Relaxed structures from a DFT study of these cases, among others:
- the reaction Hf(NMe2)* + F* + HNMe2(g) → Hf(NMe2)2* + HF(g) at the added Hf atom (originally bonded to 6 F) on HfF4(100) with one added HfF4 unit
- the reaction Hf(NMe2)2* + 2 F* → HfF2(NMe2)2(g) at the added Hf atom (originally bonded to 6 F) on HfF4(100) with one added HfF4 unit
- the reaction Hf* + 4 F* → HfF4(g) at the added Hf atom (originally bonded to 6 F) on HfF4(100) with one added HfF4 unit
- the reaction Hf* + 4 F* + 2 HNMe2(g) → HfF2(NMe2)2(g) + 2 HF(g) at the added Hf atom (originally bonded to 6 F) on HfF4(100) with one added HfF4 unit
- the etch reaction HfF4(s) + 2 HNMe2(g) → HfF2(NMe2)2(g) + 2 HF(g) of bulk HfF4 (C2/c)
- the reaction Hf(NMe2)* + F* + Ga(NMe2)3(g) → Hf(NMe2)2* + GaF(NMe2)2(g) at the added Hf atom (originally bonded to 6 F) on HfF4(100) with one added HfF4 unit
- the reaction Hf* + 4 F* + 2 Ga(NMe2)3(g) → HfF2(NMe2)2(g) + 2 GaF(NMe2)2(g) at the added Hf atom (originally bonded to 6 F) on HfF4(100) with one added HfF4 unit
- the added Hf atom (originally bonded to 6 F) carrying 1 NMe2 (the surface has 1 F fewer) on HfF4(100) with one added HfF4 unit

They can include metastable forms and reference structures, such as a clean host or a free molecule. Learned potentials proposed many of the starting structures, and made any amorphous part.

A slab (C4F130H12Hf33N2), relaxed in r2SCAN+rVV10 with the first 54 atoms held:
181
Lattice="12.5099 0 0 -3.1301 12.1119 0 0 0 35" pbc="T T F"
F 6.862 3.337 6
F -0.847 4.198 6.009
F -0.958 9.393 6
F 3.844 10.254 6.009
F 12.185 1.041 6.611
F 3.534 3.062 6.595
F 4.365 7.097 6.611
F 8.224 9.118 6.595
F 9.27 5.714 6.898
F 1.45 11.769 6.898
F 7.005 0.626 7.086
F -0.815 6.682 7.086
F 9.272 3.13 7.294
F 1.452 9.186 7.294
Hf 7.364 2.529 7.61
Hf 10.753 4.718 7.566
Hf -0.456 8.585 7.61
Hf 2.933 10.774 7.566
F 1.586 2.205 8.095
F 6.276 8.261 8.095
F 4.196 5.037 8.199
F 8.885 11.093 8.199
F 5.468 2.561 8.308
F 10.158 8.617 8.308
F 11.482 2.902 8.389
F 3.661 8.958 8.389
Hf -0.117 1.059 8.47
Hf 3.429 3.119 8.461
Hf 4.573 7.115 8.47
Hf 8.118 9.175 8.461
F 7.421 4.031 8.985
F -0.319 5.206 9.028
F -0.399 10.087 8.985
F 4.371 11.262 9.028
F 1.973 4.347 9.243
F 6.662 10.404 9.243
F 10.512 0.708 9.254
F 3.602 1.217 9.28
F 8.157 1.512 9.276
F 6.129 6.044 9.302
F 2.691 6.764 9.254
F 8.292 7.274 9.28
F 0.337 7.568 9.277
F -1.691 12.1 9.302
F 9.638 5.04 9.384
F 1.818 11.096 9.384
F 0.243 1.979 10.409
F 4.248 3.604 10.396
Hf 7.881 5.522 10.368
Hf 1.084 5.927 10.354
F 4.932 8.034 10.409
F 8.938 9.661 10.396
Hf 0.06 11.578 10.368
Hf 5.774 11.983 10.354
F 7.165 0.318 11.42
F 8.664 3.908 11.442
F 6.282 4.592 11.415
F 2.77 5.397 11.434
F -0.667 6.381 11.404
F 5.291 10.254 11.444
F -1.524 10.653 11.42
F 7.456 11.445 11.416
F 4.673 0.383 11.503
F 2.291 0.926 11.512
F 9.448 1.514 11.515
F 0.604 4.208 11.472
F 9.348 6.455 11.501
F 6.97 6.963 11.53
F 1.614 7.569 11.514
F 0.855 9.963 11.451
F -0.009 0.386 12.305
Hf 0.913 2.268 12.332
Hf 4.387 4.422 12.316
Hf 5.604 8.327 12.336
Hf 9.074 10.482 12.305
F 2.782 3.081 12.361
F 4.684 6.44 12.353
F 7.478 9.123 12.352
F 5.169 2.57 12.747
F 11.436 2.581 12.744
F 3.604 8.617 12.717
F 9.87 8.632 12.735
Hf 5.972 0.71 13.123
F 7.55 2.082 13.11
Hf 9.425 2.874 13.115
F 10.336 4.76 13.054
Hf 10.646 6.77 13.107
F -0.261 8.12 13.129
Hf 1.613 8.931 13.116
F 2.547 10.803 13.072
F 8.07 4.236 13.95
F 5.683 4.766 13.932
F -0.196 5.76 13.891
F 5.585 9.681 13.914
F -2.144 10.829 13.934
F 7.865 10.946 13.948
F 4.494 11.864 13.95
F 4.045 0.523 13.966
F 9.748 0.993 14.02
F 1.573 1.18 13.995
F 0.945 3.583 13.987
F 3.177 4.855 14.024
F 8.7 6.607 13.991
F 1.924 7.027 13.999
F 0.274 10.278 13.956
F 6.275 7.274 14.054
F 10.091 3.241 15.031
F -1.742 7.433 15.047
F 6.103 1.426 15.077
Hf 1.415 5.29 15.054
Hf 7.159 5.687 15.088
F 2.326 9.255 15.052
Hf 6.15 11.32 15.082
Hf -0.653 11.741 15.07
F 6.963 9.685 16.036
F 2.898 1.344 16.135
F 6.777 3.857 16.139
F -0.209 4.436 16.12
F -1.032 9.903 16.089
F 4.495 10.511 16.123
F 8.411 0.777 16.214
F 8.887 5.222 16.201
F 5.399 5.928 16.207
F 0.486 6.818 16.153
F 1.061 11.296 16.216
F 2.215 3.821 16.332
F 2.806 6.179 16.346
F -2.274 12.028 16.312
F 7.594 12.048 16.346
F 7.49 7.223 16.437
Hf 6.959 1.987 16.997
F 11.307 2.227 16.963
Hf 10.457 4.103 16.974
Hf -0.952 8.061 16.981
Hf 2.63 10.188 16.98
F 3.732 8.381 17.143
F 9.565 8.511 17.083
F 4.932 2.439 17.178
F 6.212 0.077 17.34
F 0.981 8.949 17.263
F 8.778 2.956 17.359
F 10.867 6.13 17.359
F 1.023 2.064 17.843
Hf 3.01 2.593 17.804
Hf 4.178 6.535 17.807
Hf 12.047 0.515 17.877
Hf 7.581 8.764 17.879
F 3.93 4.525 18.133
F 8.602 10.579 18.122
F 5.929 7.249 18.403
F 6.122 9.817 18.513
F 3.339 0.764 18.591
F 10.783 3.996 18.823
F -0.942 8.234 18.849
F 2.715 10.109 18.848
F 6.863 2.154 18.861
F 10.725 0.855 19.167
F 0.904 0.068 19.281
F 3.142 6.788 19.352
F 8.305 8.014 19.448
F 2.614 2.859 19.688
H 0.276 2.578 20.576
Hf 2.545 0.557 20.685
H 0.823 9.133 20.853
H -1.703 9.106 20.991
F 4.291 1.113 21.221
H 1.662 10.633 21.281
N -0.434 10.775 21.28
C 0.788 10.02 21.497
H -2.528 10.597 21.475
C 0.211 2.301 21.632
C -1.623 10.002 21.616
H 11.703 1.931 21.811
N 1.203 1.302 21.982
H 0.342 3.224 22.212
H 0.853 9.68 22.539
H -1.592 9.682 22.666
C 1.115 0.922 23.38
H 1.858 0.159 23.619
H 0.122 0.519 23.62
H 1.292 1.783 24.038

A slab (C4F130H12Hf33N2), relaxed in r2SCAN+rVV10 with the first 54 atoms held:
181
Lattice="12.5099 0 0 -3.1301 12.1119 0 0 0 35" pbc="T T F"
F 6.862 3.337 6
F -0.847 4.198 6.009
F -0.958 9.393 6
F 3.844 10.254 6.009
F 12.185 1.041 6.611
F 3.534 3.062 6.595
F 4.365 7.097 6.611
F 8.224 9.118 6.595
F 9.27 5.714 6.898
F 1.45 11.769 6.898
F 7.005 0.626 7.086
F -0.815 6.682 7.086
F 9.272 3.13 7.294
F 1.452 9.186 7.294
Hf 7.364 2.529 7.61
Hf 10.753 4.718 7.566
Hf -0.456 8.585 7.61
Hf 2.933 10.774 7.566
F 1.586 2.205 8.095
F 6.276 8.261 8.095
F 4.196 5.037 8.199
F 8.885 11.093 8.199
F 5.468 2.561 8.308
F 10.158 8.617 8.308
F 11.482 2.902 8.389
F 3.661 8.958 8.389
Hf -0.117 1.059 8.47
Hf 3.429 3.119 8.461
Hf 4.573 7.115 8.47
Hf 8.118 9.175 8.461
F 7.421 4.031 8.985
F -0.319 5.206 9.028
F -0.399 10.087 8.985
F 4.371 11.262 9.028
F 1.973 4.347 9.243
F 6.662 10.404 9.243
F 10.512 0.708 9.254
F 3.602 1.217 9.28
F 8.157 1.512 9.276
F 6.129 6.044 9.302
F 2.691 6.764 9.254
F 8.292 7.274 9.28
F 0.337 7.568 9.277
F -1.691 12.1 9.302
F 9.638 5.04 9.384
F 1.818 11.096 9.384
F 0.243 1.979 10.409
F 4.248 3.604 10.396
Hf 7.881 5.522 10.368
Hf 1.084 5.927 10.354
F 4.932 8.034 10.409
F 8.938 9.661 10.396
Hf 0.06 11.578 10.368
Hf 5.774 11.983 10.354
F 7.172 0.331 11.417
F 6.289 4.591 11.419
F 2.769 5.387 11.432
F -0.664 6.397 11.404
F 0.862 9.915 11.377
F 5.279 10.254 11.45
F -1.519 10.652 11.421
F 7.44 11.436 11.423
F 4.66 0.386 11.506
F 2.287 0.935 11.506
F 9.457 1.515 11.519
F 8.681 3.911 11.459
F 0.607 4.204 11.472
F 9.351 6.431 11.517
F 6.974 6.971 11.521
F 1.625 7.551 11.536
F -0.026 0.387 12.274
Hf 0.914 2.269 12.333
Hf 4.387 4.418 12.317
F 4.694 6.431 12.332
Hf 5.605 8.326 12.334
Hf 9.069 10.481 12.299
F 2.796 3.074 12.39
F 7.473 9.126 12.353
F 5.201 2.571 12.73
F 3.614 8.592 12.743
F 9.862 8.628 12.734
F 11.439 2.582 12.766
F 2.597 10.795 12.938
Hf 5.978 0.7 13.12
F 7.567 2.049 13.13
Hf 9.427 2.866 13.128
F 10.335 4.761 13.138
Hf 10.652 6.777 13.133
Hf 1.615 8.953 13.079
F -0.264 8.157 13.155
F -0.123 5.765 13.805
F 0.322 10.401 13.775
F 5.662 4.76 13.943
F 5.592 9.68 13.931
F -2.169 10.839 13.908
F 4.089 0.561 13.99
F 9.735 0.949 14.019
F 1.546 1.143 13.97
F 0.972 3.57 14.002
F 8.044 4.209 13.954
F 3.157 4.911 14.025
F 8.672 6.598 13.979
F 6.268 7.277 14.042
F 7.865 10.93 13.968
F 4.46 11.828 14.015
F 1.919 7.133 14.083
F 2.41 9.449 15.026
Hf -0.659 11.706 15.032
F 6.138 1.413 15.097
F 10.061 3.158 15.062
Hf 1.398 5.311 15.062
Hf 7.154 5.684 15.08
F -1.755 7.359 15.062
Hf 6.158 11.302 15.104
F -0.91 9.729 15.74
F 2.819 1.369 16.048
F -0.257 4.387 16.054
F 0.42 6.742 16.138
F 6.97 9.674 16.068
F 6.723 3.861 16.165
F 8.839 5.155 16.179
F 5.388 6.018 16.173
F 4.498 10.448 16.19
F 1.048 11.317 16.199
F 8.424 0.729 16.257
F 2.163 3.885 16.412
F 2.796 6.296 16.36
F 7.53 7.221 16.426
F -2.193 11.862 16.398
F 7.639 12.034 16.388
Hf 6.972 1.987 16.98
Hf 10.451 4.096 16.978
Hf 2.577 10.201 16.956
F 11.334 2.194 17.09
Hf -0.918 8.073 17.076
F 1.113 8.831 17.05
F 4.941 2.344 17.156
F 9.591 8.45 17.241
F 8.769 2.928 17.347
F 10.764 6.098 17.28
F 6.262 0.026 17.419
F 3.612 8.51 17.57
Hf 3.027 2.573 17.783
Hf 4.168 6.521 17.813
Hf 12.113 0.446 17.922
F 1.069 1.94 17.938
Hf 7.565 8.725 17.898
F 4.08 4.516 17.962
F -0.93 9.869 18.16
F 8.581 10.53 18.178
F 3.397 0.683 18.389
F 5.926 7.26 18.359
F 6.118 9.803 18.542
F 10.692 4.022 18.84
F -0.297 7.476 18.766
F 1.72 10.501 18.812
F 6.871 2.173 18.853
F 10.939 0.784 19.344
F -2.076 11.932 19.316
F 3.315 6.561 19.485
F 8.189 7.937 19.497
F 2.785 3.021 19.6
Hf -0.168 11.099 19.758
H 5.445 0.691 19.945
H 10.006 9.352 20.084
H -1.765 7.913 20.789
C 5.005 0.938 20.909
H 4.793 2.015 20.92
C -1.942 8.983 20.94
N -0.694 9.715 21.093
N 3.808 0.153 21.16
H 5.766 0.741 21.675
H 9.934 9.107 21.827
H 0.303 8.202 22.153
C 0.044 9.263 22.257
H 0.967 9.832 22.373
C 3.291 0.41 22.492
H 3.024 1.468 22.601
H -0.731 11.925 22.683
H -0.552 9.371 23.172
H 4.038 0.176 23.262

A slab (C4F130H12Hf33N2), relaxed in r2SCAN+rVV10 with the first 54 atoms held:
181
Lattice="12.5099 0 0 -3.1301 12.1119 0 0 0 35" pbc="T T F"
F 6.862 3.337 6
F -0.847 4.198 6.009
F -0.958 9.393 6
F 3.844 10.254 6.009
F 12.185 1.041 6.611
F 3.534 3.062 6.595
F 4.365 7.097 6.611
F 8.224 9.118 6.595
F 9.27 5.714 6.898
F 1.45 11.769 6.898
F 7.005 0.626 7.086
F -0.815 6.682 7.086
F 9.272 3.13 7.294
F 1.452 9.186 7.294
Hf 7.364 2.529 7.61
Hf 10.753 4.718 7.566
Hf -0.456 8.585 7.61
Hf 2.933 10.774 7.566
F 1.586 2.205 8.095
F 6.276 8.261 8.095
F 4.196 5.037 8.199
F 8.885 11.093 8.199
F 5.468 2.561 8.308
F 10.158 8.617 8.308
F 11.482 2.902 8.389
F 3.661 8.958 8.389
Hf -0.117 1.059 8.47
Hf 3.429 3.119 8.461
Hf 4.573 7.115 8.47
Hf 8.118 9.175 8.461
F 7.421 4.031 8.985
F -0.319 5.206 9.028
F -0.399 10.087 8.985
F 4.371 11.262 9.028
F 1.973 4.347 9.243
F 6.662 10.404 9.243
F 10.512 0.708 9.254
F 3.602 1.217 9.28
F 8.157 1.512 9.276
F 6.129 6.044 9.302
F 2.691 6.764 9.254
F 8.292 7.274 9.28
F 0.337 7.568 9.277
F -1.691 12.1 9.302
F 9.638 5.04 9.384
F 1.818 11.096 9.384
F 0.243 1.979 10.409
F 4.248 3.604 10.396
Hf 7.881 5.522 10.368
Hf 1.084 5.927 10.354
F 4.932 8.034 10.409
F 8.938 9.661 10.396
Hf 0.06 11.578 10.368
Hf 5.774 11.983 10.354
F 7.165 0.318 11.42
F 8.666 3.91 11.444
F 6.282 4.592 11.414
F 2.77 5.397 11.435
F -0.668 6.379 11.402
F 5.29 10.255 11.444
F -1.525 10.654 11.417
F 7.456 11.446 11.417
F 4.671 0.385 11.504
F 2.29 0.926 11.512
F 9.448 1.516 11.512
F 0.605 4.208 11.472
F 9.349 6.452 11.502
F 6.97 6.964 11.528
F 1.614 7.568 11.515
F 0.852 9.964 11.454
F -0.009 0.387 12.31
Hf 0.913 2.267 12.333
Hf 4.387 4.422 12.316
Hf 5.605 8.328 12.335
F 7.477 9.125 12.35
Hf 9.075 10.482 12.306
F 2.782 3.081 12.362
F 4.684 6.441 12.354
F 5.169 2.57 12.745
F 11.436 2.582 12.744
F 3.604 8.618 12.715
F 9.869 8.631 12.732
Hf 5.97 0.709 13.123
F 7.551 2.079 13.111
Hf 9.424 2.872 13.116
F 10.335 4.76 13.066
Hf 10.647 6.77 13.107
F -0.262 8.122 13.123
Hf 1.614 8.931 13.118
F 2.544 10.803 13.067
F 8.066 4.234 13.95
F 5.683 4.766 13.93
F -0.19 5.764 13.886
F 5.587 9.682 13.914
F -2.136 10.826 13.929
F 4.044 0.521 13.971
F 9.749 0.982 14.008
F 1.578 1.182 13.997
F 0.945 3.582 13.988
F 3.176 4.853 14.027
F 8.703 6.607 13.991
F 1.925 7.03 14.003
F 6.282 7.277 14.048
F 0.278 10.27 13.972
F 7.871 10.942 13.954
F 4.488 11.86 13.953
F 10.082 3.224 15.035
F -1.74 7.44 15.045
F 6.099 1.431 15.074
Hf 1.414 5.288 15.055
Hf 7.16 5.689 15.083
F 2.34 9.259 15.051
Hf 6.15 11.321 15.081
Hf -0.656 11.741 15.076
F 6.965 9.688 16.038
F 6.766 3.866 16.146
F -0.221 4.437 16.109
F -1.038 9.911 16.106
F 4.501 10.512 16.128
F 8.404 0.785 16.201
F 2.884 1.323 16.165
F 8.887 5.217 16.195
F 5.397 5.954 16.186
F 0.485 6.814 16.154
F 1.064 11.296 16.22
F 2.197 3.82 16.346
F 2.805 6.179 16.347
F -2.299 12.027 16.293
F 7.499 7.223 16.434
F 7.581 12.06 16.353
Hf 6.954 1.991 16.993
F 11.32 2.235 16.978
Hf 10.453 4.102 16.976
Hf -0.95 8.059 16.981
Hf 2.633 10.19 16.979
F 9.569 8.507 17.102
F 4.926 2.421 17.174
F 3.734 8.385 17.15
F 6.218 0.076 17.341
F 0.985 8.947 17.251
F 8.773 2.955 17.358
F 10.864 6.13 17.353
Hf 3.011 2.605 17.822
Hf 4.185 6.536 17.8
Hf 12.05 0.509 17.877
F 1.031 2.033 17.882
Hf 7.574 8.758 17.88
F 3.978 4.529 18.095
F 8.575 10.575 18.116
F 5.942 7.233 18.403
F 6.103 9.797 18.512
F 3.35 0.803 18.663
F 10.751 4.009 18.829
F 2.698 10.114 18.85
F 6.856 2.155 18.86
F -0.912 8.207 18.85
F 10.742 0.856 19.181
F -2.224 12.089 19.257
F 3.154 6.768 19.352
F 8.299 8.035 19.463
F 2.621 2.974 19.671
Hf 2.471 0.526 20.721
H 0.852 9.177 20.87
H -1.559 8.888 21.012
H -2.606 10.289 21.215
N -0.542 10.719 21.235
F 4.132 1.218 21.345
H 1.568 10.743 21.281
C -1.663 9.843 21.535
C 0.737 10.07 21.496
H 11.997 0.043 21.587
N 1.061 1.425 21.82
H 11.481 1.713 21.811
C 12.226 0.968 22.117
H 0.653 3.485 22.076
H 2.357 3.035 22.248
C 1.335 2.71 22.449
H 0.812 9.761 22.546
H -1.731 9.639 22.611
H 12.096 0.783 23.191
H 1.211 2.647 23.537

A slab (C4F130H12Hf33N2), relaxed in r2SCAN+rVV10 with the first 54 atoms held:
181
Lattice="12.5099 0 0 -3.1301 12.1119 0 0 0 35" pbc="T T F"
F 6.862 3.337 6
F -0.847 4.198 6.009
F -0.958 9.393 6
F 3.844 10.254 6.009
F 12.185 1.041 6.611
F 3.534 3.062 6.595
F 4.365 7.097 6.611
F 8.224 9.118 6.595
F 9.27 5.714 6.898
F 1.45 11.769 6.898
F 7.005 0.626 7.086
F -0.815 6.682 7.086
F 9.272 3.13 7.294
F 1.452 9.186 7.294
Hf 7.364 2.529 7.61
Hf 10.753 4.718 7.566
Hf -0.456 8.585 7.61
Hf 2.933 10.774 7.566
F 1.586 2.205 8.095
F 6.276 8.261 8.095
F 4.196 5.037 8.199
F 8.885 11.093 8.199
F 5.468 2.561 8.308
F 10.158 8.617 8.308
F 11.482 2.902 8.389
F 3.661 8.958 8.389
Hf -0.117 1.059 8.47
Hf 3.429 3.119 8.461
Hf 4.573 7.115 8.47
Hf 8.118 9.175 8.461
F 7.421 4.031 8.985
F -0.319 5.206 9.028
F -0.399 10.087 8.985
F 4.371 11.262 9.028
F 1.973 4.347 9.243
F 6.662 10.404 9.243
F 10.512 0.708 9.254
F 3.602 1.217 9.28
F 8.157 1.512 9.276
F 6.129 6.044 9.302
F 2.691 6.764 9.254
F 8.292 7.274 9.28
F 0.337 7.568 9.277
F -1.691 12.1 9.302
F 9.638 5.04 9.384
F 1.818 11.096 9.384
F 0.243 1.979 10.409
F 4.248 3.604 10.396
Hf 7.881 5.522 10.368
Hf 1.084 5.927 10.354
F 4.932 8.034 10.409
F 8.938 9.661 10.396
Hf 0.06 11.578 10.368
Hf 5.774 11.983 10.354
F 7.168 0.327 11.423
F 8.674 3.903 11.434
F 6.286 4.59 11.416
F 2.77 5.395 11.432
F -0.67 6.377 11.401
F 5.286 10.255 11.444
F -1.524 10.654 11.419
F 7.452 11.443 11.418
F 4.677 0.385 11.497
F 2.291 0.928 11.51
F 9.445 1.513 11.518
F 0.605 4.207 11.471
F 9.345 6.448 11.508
F 6.97 6.963 11.533
F 1.618 7.567 11.516
F 0.854 9.965 11.453
F -0.011 0.385 12.3
Hf 0.913 2.268 12.331
Hf 4.386 4.422 12.315
F 4.685 6.44 12.345
Hf 5.603 8.329 12.336
Hf 9.074 10.482 12.305
F 2.784 3.079 12.364
F 7.476 9.123 12.352
F 5.173 2.57 12.749
F 11.435 2.581 12.748
F 3.605 8.615 12.721
F 9.87 8.633 12.727
Hf 5.972 0.706 13.121
F 7.552 2.083 13.137
Hf 9.423 2.876 13.114
F 10.342 4.761 13.071
Hf 10.647 6.773 13.108
F -0.262 8.123 13.112
Hf 1.615 8.931 13.118
F 2.548 10.801 13.065
F 4.037 0.513 13.947
F 8.067 4.272 13.903
F 5.671 4.772 13.936
F -0.188 5.768 13.885
F 5.589 9.683 13.916
F -2.138 10.825 13.93
F 9.755 0.983 14.014
F 1.567 1.176 13.987
F 0.943 3.584 13.985
F 3.168 4.866 14.016
F 8.704 6.63 14.002
F 1.92 7.038 14.011
F 0.276 10.266 13.968
F 7.873 10.941 13.956
F 4.494 11.86 13.952
F 6.26 7.272 14.061
F 10.049 3.224 15.044
F -1.724 7.443 15.042
F 6.088 1.398 15.082
Hf 1.41 5.293 15.054
Hf 7.162 5.689 15.079
F 2.339 9.264 15.053
Hf 6.156 11.324 15.086
Hf -0.653 11.739 15.066
F 6.959 9.685 16.039
F 2.903 1.372 16.093
F 6.813 3.825 16.074
F -0.225 4.425 16.109
F -1.033 9.917 16.106
F 4.495 10.519 16.137
F 8.408 0.788 16.207
F 8.878 5.216 16.2
F 0.491 6.806 16.174
F 1.069 11.307 16.205
F 2.219 3.828 16.316
F 5.417 5.87 16.251
F 2.818 6.177 16.341
F -2.272 12.05 16.299
F 7.48 7.225 16.43
F 7.588 12.046 16.367
Hf 6.95 1.991 16.981
F 11.295 2.226 16.999
Hf 10.446 4.1 16.983
Hf -0.952 8.064 16.992
Hf 2.628 10.193 16.984
F 4.929 2.508 17.11
F 9.561 8.512 17.069
F 3.723 8.374 17.156
F 10.859 6.128 17.344
F 0.983 8.954 17.262
F 6.208 0.09 17.357
F 8.76 2.955 17.39
F 1.034 2.093 17.821
Hf 3.014 2.579 17.77
Hf 4.175 6.53 17.811
Hf 12.074 0.509 17.898
Hf 7.587 8.764 17.876
F 8.613 10.576 18.13
F 3.863 4.513 18.182
F 5.922 7.256 18.396
F 3.442 0.753 18.475
F 6.138 9.822 18.528
F 6.792 2.2 18.849
F 10.748 4.021 18.836
F -0.957 8.211 18.852
F 2.73 10.115 18.851
F 0.983 0.071 19.219
F 10.789 0.855 19.226
F 3.198 6.776 19.394
F 8.3 7.975 19.429
F 2.646 2.697 19.72
Hf 2.765 0.581 20.642
F -0.163 10.807 20.607
H 6.509 0.588 20.864
H 2.246 11.359 21.107
H 5.793 2.858 21.261
N 4.539 1.169 21.368
C 5.659 0.238 21.463
H -2.853 11.384 21.554
H 4.111 3.208 21.692
C 4.923 2.491 21.823
H 11.787 0.673 21.973
N 1.367 1.02 22.011
C 0.215 0.15 22.2
H 5.997 0.142 22.503
H 2.183 2.817 22.737
H 0.415 2.747 22.765
C 1.331 2.157 22.907
H 5.197 2.483 22.886
H -2.967 11.907 23.237
H 1.36 1.838 23.958

A slab (C4F130H12Hf33N2), relaxed in r2SCAN+rVV10 with the first 54 atoms held:
181
Lattice="12.5099 0 0 -3.1301 12.1119 0 0 0 35" pbc="T T F"
F 6.862 3.337 6
F -0.847 4.198 6.009
F -0.958 9.393 6
F 3.844 10.254 6.009
F 12.185 1.041 6.611
F 3.534 3.062 6.595
F 4.365 7.097 6.611
F 8.224 9.118 6.595
F 9.27 5.714 6.898
F 1.45 11.769 6.898
F 7.005 0.626 7.086
F -0.815 6.682 7.086
F 9.272 3.13 7.294
F 1.452 9.186 7.294
Hf 7.364 2.529 7.61
Hf 10.753 4.718 7.566
Hf -0.456 8.585 7.61
Hf 2.933 10.774 7.566
F 1.586 2.205 8.095
F 6.276 8.261 8.095
F 4.196 5.037 8.199
F 8.885 11.093 8.199
F 5.468 2.561 8.308
F 10.158 8.617 8.308
F 11.482 2.902 8.389
F 3.661 8.958 8.389
Hf -0.117 1.059 8.47
Hf 3.429 3.119 8.461
Hf 4.573 7.115 8.47
Hf 8.118 9.175 8.461
F 7.421 4.031 8.985
F -0.319 5.206 9.028
F -0.399 10.087 8.985
F 4.371 11.262 9.028
F 1.973 4.347 9.243
F 6.662 10.404 9.243
F 10.512 0.708 9.254
F 3.602 1.217 9.28
F 8.157 1.512 9.276
F 6.129 6.044 9.302
F 2.691 6.764 9.254
F 8.292 7.274 9.28
F 0.337 7.568 9.277
F -1.691 12.1 9.302
F 9.638 5.04 9.384
F 1.818 11.096 9.384
F 0.243 1.979 10.409
F 4.248 3.604 10.396
Hf 7.881 5.522 10.368
Hf 1.084 5.927 10.354
F 4.932 8.034 10.409
F 8.938 9.661 10.396
Hf 0.06 11.578 10.368
Hf 5.774 11.983 10.354
F 7.164 0.319 11.42
F 8.662 3.906 11.44
F 6.281 4.593 11.414
F 2.771 5.397 11.433
F -0.666 6.376 11.404
F 5.29 10.255 11.444
F -1.525 10.654 11.417
F 7.457 11.447 11.416
F 4.674 0.385 11.502
F 2.291 0.927 11.512
F 9.446 1.514 11.514
F 0.607 4.207 11.472
F 9.348 6.455 11.501
F 6.97 6.964 11.53
F 1.617 7.57 11.513
F 0.852 9.967 11.458
F -0.007 0.387 12.31
Hf 0.914 2.267 12.333
Hf 4.387 4.423 12.316
Hf 5.604 8.329 12.336
Hf 9.075 10.482 12.305
F 2.782 3.081 12.363
F 4.683 6.442 12.354
F 7.477 9.125 12.351
F 5.168 2.57 12.75
F 11.436 2.581 12.74
F 3.604 8.618 12.718
F 9.87 8.632 12.729
F 10.336 4.761 13.048
Hf 5.97 0.707 13.122
F 7.549 2.081 13.117
Hf 9.424 2.874 13.114
Hf 10.647 6.77 13.107
F -0.26 8.117 13.116
Hf 1.614 8.928 13.12
F 2.542 10.802 13.075
F 8.07 4.241 13.944
F 5.683 4.769 13.929
F -0.203 5.759 13.904
F 5.587 9.682 13.915
F -2.136 10.824 13.929
F 4.492 11.862 13.948
F 4.039 0.516 13.965
F 9.75 0.991 14.015
F 1.58 1.185 13.999
F 0.942 3.584 13.988
F 3.176 4.857 14.024
F 8.706 6.609 13.994
F 1.92 7.024 14
F 0.276 10.261 13.98
F 7.869 10.945 13.951
F 6.279 7.277 14.052
F 10.095 3.241 15.026
F -1.736 7.459 15.039
F 6.092 1.418 15.077
Hf 1.416 5.286 15.061
Hf 7.16 5.69 15.085
F 2.341 9.25 15.056
Hf 6.153 11.323 15.083
Hf -0.659 11.74 15.076
F 6.961 9.685 16.038
F 6.767 3.856 16.123
F -0.196 4.432 16.137
F -1.036 9.923 16.118
F 4.495 10.514 16.128
F 8.397 0.781 16.2
F 2.894 1.313 16.172
F 8.879 5.216 16.2
F 5.398 5.934 16.203
F 0.489 6.821 16.151
F 1.078 11.297 16.21
F 2.237 3.816 16.327
F -2.304 12.036 16.286
F 2.804 6.18 16.355
F 7.494 7.226 16.434
F 7.577 12.052 16.356
Hf 6.949 1.994 16.982
F 11.307 2.235 16.982
Hf 10.453 4.102 16.974
Hf -0.95 8.062 16.977
Hf 2.632 10.189 16.979
F 9.569 8.509 17.088
F 4.921 2.439 17.157
F 3.731 8.384 17.161
F 8.768 2.95 17.342
F 10.864 6.13 17.331
F 0.984 8.951 17.262
F 6.219 0.082 17.364
F 1.032 2.069 17.832
Hf 3.007 2.595 17.822
Hf 4.182 6.533 17.81
Hf 12.056 0.514 17.891
Hf 7.583 8.764 17.879
F 3.942 4.524 18.139
F 8.598 10.574 18.121
F 5.935 7.239 18.404
F 6.116 9.805 18.517
F 3.408 0.774 18.646
F 6.834 2.213 18.847
F 10.722 4.02 18.828
F -0.929 8.188 18.848
F 2.695 10.122 18.855
F 0.924 0.068 19.249
F 10.716 0.842 19.165
F 3.17 6.784 19.371
F 8.304 8.007 19.447
F 2.607 2.885 19.69
H 2.553 11.975 20.534
Hf 2.663 0.51 20.71
H -1.957 9.193 20.774
H 0.501 8.829 20.851
H 6.416 1.364 21.093
N -0.48 10.671 21.131
H 1.569 10.189 21.205
C 5.68 0.595 21.346
H -2.594 10.773 21.26
C 0.6 9.751 21.436
C -1.779 10.063 21.415
N 4.361 1.179 21.522
F 1.295 1.28 21.777
H 5.039 3.12 22.012
H 6.02 0.087 22.258
C 4.39 2.329 22.412
H 3.389 2.743 22.543
H 0.593 9.476 22.499
H -1.827 9.733 22.46
H 4.774 2.053 23.402
